Computed values

hybrid DFT (HSE06) gives Nb3W3PtAl [R3] (remark: doubtful: it includes the strain energy of another functional's geometry) an energy of mixing from W6PtAl and Nb6PtAl in the Pm-3 structure of 42.90 meV/atom.